Simulation summary

| compound | symmetry | system | functional | remark | ²⁵Mg Fermi contact term a<sub>iso</sub> [MHz] | ²⁵Mg axial hyperfine parameter b (A∥ = a + 2b) [MHz] |
|---|---|---|---|---|---|---|
| MgO | No. 225 | B<sub>Mg</sub>, charge 0, spin 1/2, about C3v symmetry, nucleus: Mg with 6 O at 2.03 to 2.12 Å and 1 B at 2.53 Å, 2.53 Å from the atom with the most spin, mean of 3 alike | r2SCAN on HSE06 geometries | the isotropic part lacks core polarization | -3.76 | -0.14 |
| wurtzite ZnO | - | Va<sub>Zn</sub>–Mg<sub>Zn</sub> center, charge 0, spin 1, about C1 symmetry, nucleus: Mg with 4 O at 1.89 to 1.98 Å, part of the defect, 3.33 Å from the atom with the most spin | r2SCAN on HSE06 geometries | the isotropic part lacks core polarization | 0.28 | -0.03 |
| bixbyite In<sub>2</sub>O<sub>3</sub> | - | Va<sub>O</sub>–Mg<sub>In</sub> center, charge +2, spin 1/2, on the In site with 6 O at a mean 2.19 Å, about C1 symmetry, nucleus: Mg with 5 O at 1.99 to 2.10 Å, part of the defect, 2.03 Å from the atom with the most spin | PBEsol on HSE06 geometries | the isotropic part lacks core polarization | 3.63 | -0.11 |
| α-quartz SiO<sub>2</sub> | No. 154 | Mg<sub>Si</sub>–C<sub>O</sub> center, charge 0, spin 1, about C1 symmetry, nucleus: Mg with 4 O at 1.84 to 2.21 Å, part of the defect, 2.84 Å from the atom with the most spin | PBEsol on HSE06 geometries | the ground state is unsure; the isotropic part lacks core polarization | -1.85 | -0.23 |
| baddeleyite-type HfO<sub>2</sub> | - | N<sub>O</sub>–Mg<sub>Hf</sub> center, charge +2, spin 1/2, on the O site with 3 Hf at a mean 2.08 Å, about C1 symmetry, nucleus: Mg with 4 O at 1.93 to 2.02 Å and 1 N at 2.03 Å, part of the defect, 2.03 Å from the atom with the most spin | HSE06 | the isotropic part lacks core polarization | -12.2 | -1.59 |
| β-Si<sub>3</sub>N<sub>4</sub> | - | Va<sub>N</sub>–Mg<sub>Si</sub> center, charge -2, spin 1/2, on the N site with 3 Si at a mean 1.73 Å, about Cs symmetry, nucleus: Mg with 3 N at 1.99 to 2.00 Å, part of the defect, 2.72 Å from the atom with the most spin | HSE06 | the isotropic part lacks core polarization | 1.69 | -1.09 |